Formula, System, Method, Remark, Mean F-Y ICOHP (added F bonded to 2 Y) [eV], Mean F-Y bond order ICOBI (added F bonded to 2 Y)
otherwise bare Y2O3(111) slab in the bixbyite structure carrying 1.5 adsorbed HF per nm², 1.94 nm² cell, r2SCAN+rVV10, from a provisional projection, -2.70, 0.30